Al2O3 on As-terminated In0.5Ga0.5As(001), Ga atom (bonded to 3 As at 2.41 to 2.45 Å; 3.5 Å from the defect's centre; 2.9 Å into the In0.5Ga0.5As from the interface) at an As dangling bond (backed by one As, one Ga and one In) with O in place of the As (charge 0; 1.5 Å into the In0.5Ga0.5As from the interface) in a stack | r²SCAN ΔSCF on HSE06 geometries (remark: atoms' shifts narrowly missed their lab check; one small model of the interface; the alloy is an ordered stand-in) | shift in the gallium 2p core-electron binding energy from its mean inside the pristine In₀.₅Ga₀.₅As 0.30 eV
TiSi [Pnma, no. 62], vacancy-assisted Y migration, on the Ti site, paired with a V_Ti, axes b < c < a, rich limits from the pure elements or spontaneous vacancy formation, competing phases ignored | RPBE on r²SCAN geometries (remark: the same calculation in r2SCAN missed its lab check; diffusion in real samples may be far faster) | Q with thermal equilibrium vacancies (Ti-rich limit) 6.12 eV | Q with thermal equilibrium vacancies (Si-rich limit) 4.64 eV
bixbyite In₂O₃, complex of Mo replacing In and a vacant In site, 0 charge state, at the In site coordinated by 6 O (2.18 Å) and the one coordinated by 6 O (2.13–2.23 Å) | DFT-r2SCAN (remark: such values missed their lab check) | initial-state chemical shift of the oxygen 1s binding energy, referenced to the perfect lattice, for the atom with the higher value of 2 distinct kinds lying 3.0 Å from the centre of the defect 0.71 eV | initial-state O 1s core-level shift ΔE_B with respect to the perfect crystal for the atom at 3.5 Å from the defect centre 0.73 eV | mean initial-state O 1s binding energy shift of 2 atoms at 3.9 Å from the defect centre, relative to the pristine crystal -1.12 eV
α-cristobalite SiO2(101) with 4.9 single silanols per nm², reaction O-AlMeCl* + NH2 → O-AlCl(CH2)* + NH3 (hydrogen abstraction by a radical; following O-H* + AlMe2Cl → O-AlMeCl* + CH4; the grafted Al is bonded to one O and one OH of the surface), 1.63 nm² cell | r²SCAN+rVV10 (remark: no other adsorption site was searched) | zero-point energy correction to the adsorption energy before reaction 0.01 eV